First-principles data

Compound	Case	Method	Remark	Result
the reaction AlH(acac)* → AlH* + acac* on Ir(111)	acac: acetylacetonate	r2SCAN+rVV10//rev-vdW-DF2	the same calculation in rev-vdW-DF2 missed its lab check; the barrier may be far too high, as the path may not begin at the reactant's lowest pose; DFT didn't follow the whole path	forward activation barrier from the adsorbed reactant 2.05 eV
the reaction cyclo[C(CH2)CCHCHCH]* → cyclo[C(CH2)CCCHCH]* + H* on Sc/Si-terminated ScSi(010) (axes c < a < b)	-	RPBE//rev-vdW-DF2	-	forward activation barrier from the adsorbed reactant 1.66 eV
Al(CH3)3Br(ads) → Al(CH3)2Br(ads) + CH3(ads) on Mo(321)	-	r2SCAN+rVV10//rev-vdW-DF2	the same calculation in rev-vdW-DF2 missed its lab check; the saddle is mainly another motion than the bond's breaking	forward activation barrier from the adsorbed reactant 0.20 eV
decomposition of chemisorbed or physisorbed AlI2 to surface-bound AlI and I on Al/Sc-terminated Al3Sc(111)	-	r2SCAN+rVV10//rev-vdW-DF2	the same calculation in rev-vdW-DF2 missed its lab check	forward activation barrier from the adsorbed reactant 0.04 eV
reaction Ti(CH3)(Cp)* → Ti(Cp)* + CH3* on Al-terminated Al3Ti(110)	-	optB88-vdW//rev-vdW-DF2	the same calculation in rev-vdW-DF2 missed its lab check	forward activation barrier from the adsorbed reactant 0.27 eV
reaction cyclo[CH2CH2CHCHCH]* → CpH* + H* on N-terminated ε-TaN(10-11)	-	r2SCAN+rVV10//rev-vdW-DF2	the same calculation in rev-vdW-DF2 missed its lab check; the barrier may be too low, as DFT didn't follow the whole path	forward activation barrier from the adsorbed reactant 0.92 eV
reaction CH3C(CH2)CH2* → tmm* + H* on Al-terminated RuAl(100)	tmm: trimethylenemethane	r2SCAN+rVV10//rev-vdW-DF2	the same calculation in rev-vdW-DF2 missed its lab check	forward activation barrier from the adsorbed reactant 0.97 eV
splitting of adsorbed RuF into ruthenium and fluorine adatoms on the (0001) face of ruthenium already covered with 5.9 iodine atoms per square nanometer	A = 1.02 nm²	optB88-vdW//rev-vdW-DF2	the same calculation in rev-vdW-DF2 missed its lab check on clean surfaces' barriers; the barrier may be too high, as the path starts above the reactants' lowest state	forward activation barrier from the adsorbed reactant 0.52 eV; reverse activation barrier from the separately adsorbed products 0.53 eV; difference in gas-referenced transition-state energy between the covered and clean surfaces (covered − clean) 0.22 eV
reaction cyclo[CH2CHCHCHCHCH]* → C6H6* + H* on Mo/N-terminated β-Mo2N(001)	-	RPBE//rev-vdW-DF2	-	forward activation barrier from the adsorbed reactant 0.29 eV
the reaction cyclo[CH(SiH)CHCHCHCH]* → cyclo[CH(Si)CHCHCHCH]* + H* on Si-terminated TaSi2(10-12)	-	optB88-vdW//rev-vdW-DF2	the same calculation in rev-vdW-DF2 missed its lab check	forward activation barrier from the adsorbed reactant 0.04 eV
CCCC* → CCC* + C* on Al-terminated γ-TiAl(110)	-	optB88-vdW//rev-vdW-DF2	the same calculation in rev-vdW-DF2 missed its lab check; the surface itself rearranges	forward activation barrier from the adsorbed reactant 0.89 eV
CH3N(CH)CH2* dissociation to CH3N(C)CH2* + H* on Ni-terminated δ-Ni2Si(100) (cell axes ordered b < a < c)	-	optB88-vdW//rev-vdW-DF2	the same calculation in rev-vdW-DF2 missed its lab check	forward activation barrier from the adsorbed reactant 0.99 eV
decomposition of chemisorbed or physisorbed SiCl3I to surface-bound SiCl3 and I on Ni/Si-terminated NiSi(111)	-	rev-vdW-DF2	this method missed its lab check	forward activation barrier from the adsorbed reactant 0.43 eV; apparent activation energy relative to the gas-phase reactant -0.14 eV
decomposition of chemisorbed or physisorbed AlF2I to surface-bound AlF2 and I on Al/Ni-terminated NiAl(110)	-	rev-vdW-DF2	this method missed its lab check; a bond is so stretched that an adsorbate may be little more than its pieces	forward activation barrier from the adsorbed reactant 0.15 eV
B–N bond scission of BN* to B* + N* over Rh(111)	-	r2SCAN+rVV10//rev-vdW-DF2	the same calculation in rev-vdW-DF2 missed its lab check; the slab's lower magnetic state isn't used	forward activation barrier from the adsorbed reactant 1.18 eV
dissociation of adsorbed CHOH into adsorbed HCO and H on Co(0001)	-	r2SCAN+rVV10//rev-vdW-DF2	the same calculation in rev-vdW-DF2 missed its lab check	forward activation barrier from the adsorbed reactant 0.68 eV
dissociation of adsorbed CH3C(N)CHO into adsorbed CH3C(N)CO and H on Cu(111)	-	rev-vdW-DF2	this method missed its lab check	forward activation barrier from the adsorbed reactant 1.02 eV
reaction BC* → B* + C* on Si-terminated PtSi(011) (axes b < a < c)	-	RPBE//rev-vdW-DF2	the surface itself rearranges; a much lower path may exist	forward activation barrier from the adsorbed reactant 2.15 eV
decomposition of chemisorbed or physisorbed CH2CH to surface-bound C2H2 and H on Co/Si-terminated CoSi(100)	-	rev-vdW-DF2	this method missed its lab check	forward activation barrier from the adsorbed reactant 1.44 eV
reaction Nb(N(CH3)2)5* → Nb(CH3NCH2)(N(CH3)2)4* + H* on Si-terminated NbSi2(10-12)	-	r2SCAN+rVV10//rev-vdW-DF2	the same calculation in rev-vdW-DF2 missed its lab check	forward activation barrier from the adsorbed reactant 0.23 eV; apparent activation energy relative to the gas-phase reactant -0.77 eV
decomposition of chemisorbed or physisorbed CH3NC(CH3)NCH to surface-bound CH2NC(CH3)NCH and H on Al/Co-terminated CoAl(110)	-	RPBE//rev-vdW-DF2	-	forward activation barrier from the adsorbed reactant 1.09 eV
the reaction Mo(N(CH3)2)4* → Mo(CH3NCH2)(N(CH3)2)3* + H* on Si-terminated hexagonal MoSi2(10-11)	-	RPBE//rev-vdW-DF2	the barrier may be too low, as DFT didn't follow the whole path; the reactant is unbound in this method, so this means little	forward activation barrier from the adsorbed reactant 0.69 eV
surface reaction Al(N(CH3)2)2Br(ads) → Al(N(CH3)2)2(ads) + Br(ads) on Al3Ta(110) with Al termination	-	optB88-vdW//rev-vdW-DF2	the same calculation in rev-vdW-DF2 missed its lab check; the top lies below the separated reactants or products	forward activation barrier from the adsorbed reactant 0.53 eV; apparent activation energy relative to the gas-phase reactant -2.64 eV
dissociation of adsorbed CH2C into adsorbed CHC and adsorbed H on the Ru/Si-terminated (110) surface of CsCl-type RuSi	-	RPBE//rev-vdW-DF2	-	forward activation barrier from the adsorbed reactant 1.51 eV
decomposition of chemisorbed or physisorbed TiNF3 to surface-bound TiNF2 and F on N/Ti-terminated TiN(100)	-	rev-vdW-DF2	this method missed its lab check	forward activation barrier from the adsorbed reactant 1.40 eV
reaction CH2NH* → CH2* + NH* on Si-terminated MnP-type RhSi(011) (axes b < a < c)	-	rev-vdW-DF2	this method missed its lab check	forward activation barrier from the adsorbed reactant 1.57 eV; apparent activation energy relative to the gas-phase reactant 0.07 eV
CH2OH* -> CHOH* + H* on IrSi(011) with Si termination, in the b < a < c setting	-	RPBE//rev-vdW-DF2	-	forward activation barrier from the adsorbed reactant 0.52 eV
C2(ads) → 2 C(ads) on Ni(111)	-	RPBE//rev-vdW-DF2	-	forward activation barrier from the adsorbed reactant 1.56 eV
dissociation of adsorbed AlH3Br into adsorbed AlH3 and Br on W(110)	-	optB88-vdW//rev-vdW-DF2	the same calculation in rev-vdW-DF2 missed its lab check	forward activation barrier from the adsorbed reactant 0.53 eV
H atom transfer from adsorbed CH2C to the Al-terminated θ-CuAl2(001) surface, leaving CHC*	-	optB88-vdW//rev-vdW-DF2	the same calculation in rev-vdW-DF2 missed its lab check	forward activation barrier from the adsorbed reactant 1.36 eV
the reaction SiCl3N(CH3)2* → N(CH3)2* + SiCl3* on Si-terminated TiSi(210) (axes b < c < a)	-	RPBE//rev-vdW-DF2	only an estimate, as no saddle converged; the reactant is unbound in this method, so this means little	forward activation barrier from the adsorbed reactant 1.22 eV